Computed values

Within HSE06 (relaxed in HSE06), the N dopant at the O site of amorphous In-Ga-O with cation ratio In:Ga = 1:5 (site: O, original coordination: 2 Ga (1.85, 1.86 Å) + 1 In (2.18 Å), Fermi level: CBM, reference states: ½N₂ and ½O₂) (remark: a learned potential made the glass; not checked against measurements, and a related check on crystals missed; one site in one model) is found to have a formation energy (charge +1) of 5.14 eV, a formation energy (charge 0) of 4.47 eV and a formation energy (charge -1) of 3.84 eV.
A Cl atom (in C2H6ClSi; bonded to Si, and to Ni of the surface) of reacted SiMe2Cl2 (split into C2H6ClSi (on Ni and Si) and Cl (on Si)) on clean NiSi(010) (Pnma setting, b the shortest axis) (areal coverage of 0.89 per square nanometer) was studied in RPBE ΔSCF on r²SCAN+rVV10 geometries (remark: not checked against measurements; the thin slab distorts; the surface is metastable, as it has a lower form; other products may be lower), where its core-level Cl 2p3/2 binding-energy shift (relative to Cl bonded to Si in gaseous SiMe2Cl2, after adding the adsorbate-free surface's work function) equals -1.80 eV.
the gas-phase dissociative ionization e⁻ + SnMe3(NHMe) → SnMe2(NHMe)⁺ + CH3 + 2 e⁻ was studied in ωB97M-V//ωB97X-D3(BJ) (remark: not checked against measurements), where its thermochemical threshold energy at 0 K equals 8.92 eV.
Oᵢ–Al_Zn in IGZO (P2/m) (Ga and Zn ordered in rows, charge -1, on the O site with 2 Ga at 1.89 to 1.90 Å and 2 Zn at 1.99 to 2.34 Å, atom: Al with 6 O at 1.76 to 2.27 Å, part of the defect) was studied in r²SCAN, where its Bader charge of Al (ground state) equals 2.52 e.
Within rev-vdW-DF2, SiBrI₃* → SiBrI₂* + I* on the Si-terminated C54-TiSi₂(111) surface (remark: not checked against measurements) is found to have a reaction energy (each species adsorbed separately) of -1.26 eV.
Within r²SCAN+rVV10, tetragonal (P42/nmc) ZrO2 with Al on 3.12% of the cation sites and Ta on 3.12% of the cation sites (stress-free, one quasi-random Zr30AlTaO64 cell) (remark: not checked against measurements) is found to have a Hill bulk modulus of 186 GPa and a Hill shear modulus of 60 GPa.
Within HSE06 on r²SCAN+rVV10 geometries, ZrO₂ in the polar orthorhombic Pca2_1 structure doped with Sn at 6.25% of cation sites and containing uncompensated O vacancies at 3.12% of O sites (stress-free, one SQS (Zr₃₀Sn₂O₆₂), homogeneous switching, polar layers become spacers and spacers become polar) (remark: not checked against measurements) is found to have a switching barrier of 51.4 meV per formula unit.
Within r²SCAN+rVV10, the etch step (*Ge)2GeF2 + F2(g) → (*Ge)GeF3 + *GeF (F2 breaking the Ge-Ge back bond; once the site has reacted with 1 HF) on dimerized Ge(100)-(2×1) with one terminal Ge-H bond per dimer atom (1.28 nm² surface cell) is found to have a length of the new Ge-F bond in the product (shorter of two) of 1.76 Å and a length of the new Ge-F bond in the product (longer of two) of 1.86 Å.
A Zn atom (bonded to 4 O; 2.60 Å from the defect) at interstitial H (charge +1; as a hydroxyl; nearest metals In at 2.6 Å, Zn at 2.6 Å, In at 2.7 Å, In at 2.8 Å and Ga at 3.2 Å) in amorphous InGaZnO_x (In/Ga/Zn molar ratio 4/1/1) was studied in r²SCAN (remark: such values missed their lab check; a learned potential made the glass), where its quadrupole coupling C_Q of ⁶⁷Zn equals 25.2 MHz and its field-gradient asymmetry η equals 0.65.
Within r²SCAN, Co at the Σ5 (001) twist grain boundary in fcc Cu (one solute atom per 0.64 nm²) (remark: not checked against measurements) is found to have a free-surface segregation energy from a substitutional site in bulk Cu (negative if bound) (solute at its most stable site on either fracture surface) of 0.03 eV.
Within harmonic transition-state theory on rev-vdW-DF2, SiH₃Cl* → SiH₃* + Cl* on the Si-terminated tetragonal WSi₂(112) surface (remark: this method missed its lab check on barriers) is found to have a log10 of the forward rate constant in s⁻¹ (200 °C) of 8.7, a log10 of the forward rate constant in s⁻¹ (300 °C) of 9.1, a log10 of the forward rate constant in s⁻¹ (400 °C) of 9.4, a log10 of the backward rate constant in s⁻¹ (300 °C, per site at unit coverages) of -1.8 and a log10 of the reaction probability per collision from the gas (300 °C) of -3.2.
gaseous Hf(NMe2)(OEt) (name: (dimethylamido)(ethoxo)hafnium) was studied in binary-encounter-Bethe (BEB) theory on Hartree-Fock orbitals with an ωB97M-V threshold (remark: not checked against measurements; Hartree-Fock's electronic state may differ from DFT's), where its total electron-impact ionization cross section at 8 eV equals 1.07 Å², its total electron-impact ionization cross section at 10 eV equals 2.20 Å², its total electron-impact ionization cross section at 12 eV equals 3.29 Å², its total electron-impact ionization cross section at 15 eV equals 5.15 Å², its total electron-impact ionization cross section at 20 eV equals 8.99 Å² and its total electron-impact ionization cross section at 30 eV equals 14.5 Å².